VGaO4 (Cmcm, No. 63) / r2SCAN+D3(BJ)-ATM / static permittivity 10
BeGaAlSe4 (I-4) / GGA-PBEsol / static permittivity 10
Mg5TeSe4 (Immm, No. 71) / GGA-PBEsol (remark: doubtful) / static permittivity 21
La2C2N4ClF (Pm, No. 6) / r²SCAN / static permittivity 14